formula  symmetry  case  functional  remark  formation energy [eV]
hexagonal WC  -  neutral tungsten vacancy defect (Vac_W), 36-atom supercell at +0.5% equibiaxial strain parallel to (0001), W-rich growth conditions  DFT-PBE  -  6.3
Ge4STe3  Cm  neutral interstitial fluorine atom (F_i), 32-atom supercell, elemental reference states  PET-MAD-S 1.6 (machine-learned potential)  -  -2.7
Ga3P2As  I-4m2  neutral phosphorus vacancy defect (Vac_P), 30-atom supercell, elemental reference states  DFT-PBE  doubtful: it includes the strain energy of another functional's geometry  3.0
τ-boride Co21Zr2B6  -  neutral boron self-interstitial (B_i), 29-atom supercell, elemental reference states  DFT-PBE  -  0.0
Al4Ni3  P-1  neutral antisite nickel on the aluminum sublattice (Ni_Al) (site 2 of 2), 35-site supercell, μ_Al at the Al-rich limit  PET-OMAD-S (machine-learned potential)  -  2.6
Hf2GaSb3  P-4m2  neutral Hf vacancy, 24-atom cell, from the pure elements  DFT-PBE  doubtful: it includes the strain energy of another functional's geometry  3.0
NbHfC2  P4/mmm  neutral carbon vacancy defect (Vac_C) (next to 4 Hf and 2 Nb), 32-atom supercell, elemental reference states  DFT-PBEsol  -  1.0
TaNbO5  Pmc21  neutral Ta vacancy, 28-atom cell, from the pure elements  MS2  doubtful: it includes the strain energy of another functional's geometry  17.3
InGa4P3As2  Cm  neutral Ga vacancy (site 3 of 4), 30-atom cell, from the pure elements  WC  doubtful: it includes the strain energy of another functional's geometry  3.4
Mo3WS8  Pmm2  neutral tungsten self-interstitial (W_i), 24-atom supercell, elemental reference states  DFT (LDA)  doubtful: it includes the strain energy of another functional's geometry  2.8
AuPd2  Immm  neutral gold vacancy defect (Vac_Au), 27-site supercell, μ_Au at the Au-rich limit  PET-MAD-S 1.6 (machine-learned potential)  -  1.6
ZnBaAsF  P4/nmm  neutral arsenic vacancy defect (Vac_As), 32-atom supercell, elemental reference states  DFT-PBEsol  doubtful  2.4
IrPtGeSi  Pmc21  neutral Pt vacancy, 32-atom cell, from the pure elements  PET-MAD-S 1.6 (machine-learned potential)  -  2.0
ZrHf2S4Se2  C2/m  neutral zirconium self-interstitial (Zr_i), 27-atom supercell, elemental reference states  PET-OMAD-S+D3(BJ) (machine-learned potential)  -  -1.9
PdZnAl6  Pmmm  neutral O interstitial, 32-atom cell, from the pure elements  MACE-MPA-0 (machine-learned potential)  -  -4.1
HfSiTe  P4/nmm  neutral Hf vacancy, 24-atom cell, from the pure elements  r²SCAN+rVV10  doubtful: it includes the strain energy of another functional's geometry  4.6
TiMg2GeO6  R3  neutral interstitial copper atom (Cu_i), 40-atom supercell, elemental reference states  DFT-r2SCAN  -  4.4
AlInScN3  P3m1  neutral aluminum vacancy defect (Vac_Al), 24-atom supercell, elemental reference states  PET-OMat-S+D3(BJ) (machine-learned potential)  -  7.5
PdSe  P-3m1  neutral antisite selenium on the palladium sublattice (Se_Pd), 36-site supercell, μ_Se at the Se-rich limit  PET-MAD-S 1.6 (machine-learned potential)  -  1.1
NbLiO2  P63/mmc  neutral oxygen vacancy defect (Vac_O), 32-atom supercell, elemental reference states  DFT-PBEsol  doubtful: it includes the strain energy of another functional's geometry  5.9
GeSi3O8  Cmmm  neutral Si vacancy (site 2 of 2), 24-atom cell, from the pure elements  DFT-PBEsol  -  14.2
AlGaInP3  P3m1  neutral indium vacancy defect (Vac_In), 24-atom supercell, elemental reference states  rSCAN  doubtful: it includes the strain energy of another functional's geometry  4.2
willemite-II Si3N4  I-43d  neutral nitrogen vacancy defect (Vac_N), 28-site supercell, μ_N at the N-rich limit  MACE-MPA-0+D3(BJ) (machine-learned potential)  -  4.6
ZrSiS  P4/nmm  neutral sulfur self-interstitial (S_i), in-plane strain: -2.4% biaxial, plane: (001), cell size: 24 atoms, μ_i = μ_i(pure element)  LAK  doubtful: it includes the strain energy of another functional's geometry  6.8
WNbTa2C4  P3m1  neutral tungsten vacancy defect (Vac_W), 32-atom supercell, elemental reference states  DFT-PBEsol  -  3.9
ReMo3S8  Imm2  neutral sulfur vacancy defect (Vac_S) (site 4 of 4), 24-atom supercell, elemental reference states  MACE-MPA-0 (machine-learned potential)  doubtful: it includes the strain energy of another functional's geometry  1.8
AlCu  P4/mmm  neutral H interstitial, 32-atom cell, Al-rich  DFT-PBEsol  doubtful: it includes the strain energy of another functional's geometry  0.8
Pd2SrAs2  P4/nmm  neutral antisite palladium on the arsenic sublattice (Pd_As) (5-fold site), 30-atom supercell, elemental reference states  MACE-MPA-0 (machine-learned potential)  -  1.2
GeSb2Se2Te2  R3m  neutral tellurium vacancy defect (Vac_Te) (next to 3 Sb), 28-atom supercell, elemental reference states  DFT-r2SCAN  doubtful: it includes the strain energy of another functional's geometry  1.5
2H-MoS2  -  neutral molybdenum vacancy defect (Vac_Mo), 24-atom supercell at +1% equibiaxial strain parallel to (0001), Mo-rich growth conditions  DFT (LDA)  doubtful: it includes the strain energy of another functional's geometry  7.1
B20 CoSi  -  neutral cobalt vacancy defect (Vac_Co), 32-site supercell, μ_Co at the Co-rich limit  DFT-PBEsol  -  1.6
GeSi3  R-3  neutral Si vacancy, 32-atom cell, Ge-rich  DFT-PBE  -  1.7